HSE12s run on AlB2-type ScB2 (P6/mmm), +0.8% biaxial strain in the (0001) plane (remark: without LO-TO splitting) finished: highest zone-center phonon frequency = 816 cm⁻¹
GGA-PBEsol run on CdMgO4Zn2 (P-42m, #111) (remark: without LO-TO splitting) finished: highest zone-center phonon frequency = 513 cm⁻¹